First-principles data

rev-vdW-DF2 run on the reaction Mo((CH3)3CN)* → Mo* + (CH3)3CN* on Mo/Si-terminated tetragonal MoSi2(110) (remark: this method puts whole depositions too far uphill) finished: reaction energy E_rxn, non-interacting separate adsorbates = -0.18 eV
r2SCAN+rVV10 run on Sn_4 supported on the 0.25 ML (2×2) phase of hcp-bound O on Ru(0001), most stable structure located, not reacted with the substrate (remark: this method missed its lab check; the slab's magnetism may be an artefact) finished: E_b/n relative to isolated adatoms (positive = attractive) = -0.01 eV, adatom detachment energy (one atom, final state an isolated adatom) = -0.36 eV, E_bind per atom, free-atom reference (positive = stable) = 4.25 eV, fragmentation energy, N → 2 + 2 atoms, both fragments adsorbed = 0.11 eV
r2SCAN meta-GGA run on Pd2Si (P-62m), free-standing 0.32 nm thick (11-20) film, 5 atomic layers, unlike faces with the top one Pd-terminated and cut 0.44 Å above the next Pd layer finished: g(E_F), electronic density of states per atom at the Fermi level = 0.446 states/(eV atom)
CCSD(T)//ωB97X-D3(BJ) run on e + TeOBr2 → Br + TeOBr+ + 2e (dissociative ionization, gas phase) (remark: not checked against measurements) finished: minimum energy thermochemically required for the reaction at 0 K = 10.92 eV
B2GP-PLYP-D3(BJ)//ωB97X-D3(BJ) run on gas-phase dissociation InMeEt → InMe + C2H5 (remark: not checked against measurements) finished: bond dissociation energy at 0 K = 0.82 eV
r2SCAN meta-GGA run on hydrogen interstitial (H_i) in a-InGaZnO4 quenched at a rate of 3 K/ps, 168-atom model no. 1 (remark: a learned potential made the glass; not checked against measurements) finished: mean O-site energy relative to the most stable form identified, over all O sites, +1 charge state = 0.82 eV, spread (standard deviation) of the site energies over all O sites, charge state +1 = 0.37 eV
a collision-limit estimate on CCSD(T)//PBE0-D3(BJ) run on gas-phase reaction Zr(NMe2)3(SH) → Zr(NMe2)3 + SH (remark: not checked against measurements) finished: log10(k∞,max/s⁻¹) at 200 °C = -26.9, log10(k∞,max/s⁻¹) at 300 °C = -19.2, log10(k∞,max/s⁻¹) at 400 °C = -13.8
PBEsol on rescaled r2SCAN geometries (VASP) run on GaP (F-43m), N on P's site at the antiphase boundary on (110), after sliding sideways from the ideal structure, charge 0 (remark: not checked against measurements; the reference site may not be converged) finished: ΔE_seg (site adjacent to the fault plane, nearest position, negative = segregation favored) = 0.225 eV, minimum segregation energy among sites near the fault, negative if attractive = -0.206 eV
rev-vdW-DF2 run on α-cristobalite SiO2(101) with 4.9 single silanols per nm², ordered monolayer of the silanetriol C2H8O3Si (O-H* + R-Si(OH)3 → O-Si(OH)2R* + H2O, R = ethyl), 4.9 molecules per nm², 2 per cell (remark: this kind of calculation missed its lab check; such changes were mostly too negative; the silanes aren't cross-linked) finished: surface-dipole contribution to the work function change on coating (vacuum-level step, no band bending) = -0.18 eV
transition-state theory on r2SCAN+rVV10 run on aminated monoclinic HfO2(001) surface with 3.8 NH2 and 3.8 OH groups per nm² (all in bridging sites), reaction NH2* + BuSH → SBu* + NH3 (BuSH = butanethiol), 1.06 nm² surface unit cell, gas-phase pressure of 10 Pa (remark: this method missed its lab check on sticking probabilities; the slab has a lower form) finished: Arrhenius activation energy for reaction from the adsorbed state (250 °C) = 0.40 eV, log10 A (s⁻¹), reaction from the adsorbed state, 250 °C = 12.5, log k (base 10, k in s⁻¹) for the surface reaction from the adsorbed state at 250 °C = 8.6, common logarithm of the rate coefficient for the reverse process (per second) at 250 °C = 11.2, log10 of the fraction of impinging molecules that react at 250 °C = -2.1
r2SCAN meta-GGA run on alpha-Al2O3 (R-3c), interstitial H next to interstitial O, charge -1, C1 symmetry, atom: the defect's H, with 1 O as neighbours finished: H···A distance (A = nearest acceptor faced by O–H, here O) = 1.39 Å, O···O distance to the nearest acceptor that the O–H bond points toward = 2.32 Å, angle at H between the donor O and the nearest acceptor (O) that the O-H group faces = 153 °
r2SCAN meta-GGA run on interstitial-type O defect near the boundary of non-crystalline HfO2 on non-crystalline In3GaZn2O8, 1.8 Å into the amorphous In3GaZn2O8 from interface 1, bonded to 1 Hf + 1 O at charge +2, bonded to 1 Hf + 2 Zn at charge -2 (remark: one site in one model; shallow levels aren't counted; its depth differs with its charge) finished: q(E_F = E_VBM), a-In3GaZn2O8 = 0.00 e, q(E_F = E_CBM), a-In3GaZn2O8 = -2 e
r2SCAN meta-GGA run on heavily phosphorus-doped germanium (Fd-3m, 3.12% of sites substituted, 1.4×10²¹ cm⁻³), periodic arrangement of neutral dopant atoms, cell size and shape as in the undoped r2SCAN bulk (remark: rough, as the carriers share unlike valleys) finished: mean Δa/a_0 (free cell) = 0.069 %, lattice strain Δa/a_0 normalised by the number of dopant atoms per unit volume = 0.50 Å³
r2SCAN ΔSCF on r2SCAN+rVV10 geometries run on Ir(111) with one fcc-bound O atom per four top-layer Ir atoms (2×2 periodicity), C atom (in C6H15O3Si; bonded to 3 H and C; 5.3 Å above the adsorbate-free surface's top heavy atom; one of 2 alike) of reacted Si(OEt)4 (split into C6H15O3Si (on Ir and O) and C2H5O (on Ir)), θ = 0.98 nm⁻² (remark: its lab check passed, but had no case like this; other products may be lower; the hole is probably overscreened in this small cell; a charge-transfer final state, so the main line may lie higher) finished: C 1s BE (vs. E_F, one-point calibration to experiment) = 285.38 eV
r2SCAN-D4//ωB97X-D3(BJ) run on the gas-phase dissociative electron attachment e⁻ + TaOF3 → TaF3 + O⁻ (remark: not checked against measurements) finished: minimum energy thermochemically required for the reaction at 0 K = 6.76 eV
HSE06 on r2SCAN geometries run on amorphous indium-gallium oxide (3:1 In:Ga), O atom (bonded to 3 In; 3.62 Å from the defect) at interstitial H (charge +1; as a hydroxyl; nearest metals In at 2.8 Å, Ga at 2.9 Å, In at 2.9 Å, In at 3.1 Å and In at 3.1 Å) (remark: such values missed their lab check; a learned potential made the glass; includes a lasting rearrangement of the glass) finished: ¹⁷O quadrupolar coupling constant C_Q = 5.24 MHz
optB86b-vdW run on parallel bilayer of HfS2 on H-MoTe2 sliding from AbA BcA to AbA CaB stacking, registry given bottom first, anions in caps, strained to a shared lattice constant a (remark: not checked against measurements) finished: lattice constant = 3.563 Å
ωB97X-D3(BJ) run on gaseous Nb(NtBu)Cl2, name: (tert-butylimido)dichloroniobium finished: ZPE correction = 3.526 eV
r2SCAN+rVV10 run on single Ta atom on a pristine 2D GaS sheet, one monolayer thick and freestanding, as adsorbed finished: Ta Bader charge = 1.49 e, m_Hirshfeld(Ta) = 0.64 μ_B, net magnetic moment (spin) = 1 μ_B, d_min(Ta–S) = 2.35 Å, d_min(Ta–Ga) = 2.45 Å
ωB97M-V//ωB97X-D3(BJ) run on the gas-phase dissociative ionization e⁻ + CoMe(CO) → Co(CO)⁺ + CH3 + 2 e⁻ (remark: not checked against measurements) finished: minimum energy thermochemically required for the reaction at 0 K = 9.42 eV
DFT-LDA run on wurtzite GaN with Sc on 37.5% of the cation sites, stress-free, one quasi-random Ga30Sc18N48 cell (remark: not checked against measurements) finished: √(C_33^D/ρ) = 6.89 km/s
optB88-vdW//rev-vdW-DF2 run on reaction SiN(CH3)2* + H* → HN(CH3)2* + Si* on Si-terminated C49-TiSi2(021) (axes a < c < b) (remark: not checked against measurements) finished: reaction energy E_rxn, non-interacting separate adsorbates = 0.35 eV
RPBE on rescaled PBEsol geometries run on TiN (Fm-3m), (335) surface, unreconstructed, vicinal to N-ended (111), lowest-energy edge termination in PBEsol at midway chemical potentials, whose least coordinated atom is N with 3 neighbours, with 0.33 fewer N atoms per period than the crystal and its terraces would have (remark: not checked against measurements) finished: electron work function = 5.53 eV [measured: TiN (Fm-3m): work function 3.74 eV]
scalar-relativistic r2SCAN run on La + Ir system (two neutral atoms in free space), lowest state found, referenced to the free atoms (remark: not checked against measurements) finished: pair interaction energy at an interatomic distance of 0.9 Å = 521.8 eV, pair interaction energy at an interatomic distance of 1 Å = 318.8 eV